We ran r2SCAN+U on CsF6SrTi [Imma, No. 74] and found that its electron density-of-states effective mass is 11 mₑ, its effective density of states for electrons at T = 300 K is 9e+20 cm^-3, its separation between the lowest conduction band and the next one of the same spin is 0.12 eV, its energy offset to the CBM of the other spin channel is 0.61 eV, its hole effective mass mh* is 39 mₑ and its valence band DOS mass is 14 mₑ. We ran r2SCAN+rVV10 on Tl2Hg2Se2S [P-1] and found that its electric field gradient Vzz at Tl is 16.8 ×10²¹ V/m², its η of the EFG at Tl is 0.60, its electric field gradient Vzz at Se is -19.5 ×10²¹ V/m², its η of the EFG at Se is 0.86, its electric field gradient Vzz at S is 11.4 ×10²¹ V/m² and its η of the EFG at S is 0.26. When F6Ni2Ra [P-31m, No. 162] is calculated with r2SCAN+U, the average electron effective mass is 24.00 mₑ. We ran r2SCAN+rVV10 on I2OsTh2 [R-3m, No. 166] and found that its ⟨q_Bader⟩(Th) is 1.73 e, its ⟨q_Bader⟩(Os) is -2.16 e and its ⟨q_Bader⟩(I) is -0.65 e. We ran HSE06 on Ba2V5O8(PO4)4 [Cm] and found that its theoretical minimum direct band gap is 1.71 eV. We ran r2SCAN on Ga7La2Ni [P-4m2, No. 115] and found that its small-sphere absorption in water over the 400–700 nm range is 13 μm²/μm³ and its small-sphere absorption in water over the 700–1350 nm range is 3.8 μm²/μm³. When Ba2NRh2Sn2 [C2/m, No. 12] is calculated with r2SCAN, the compression modulus is 52 GPa. We ran r2SCAN on GeO5PbSr [C2/c, No. 15] and found that its me* (18° from a*) is 0.45 mₑ and its electron mass transverse to that direction is 0.40 mₑ.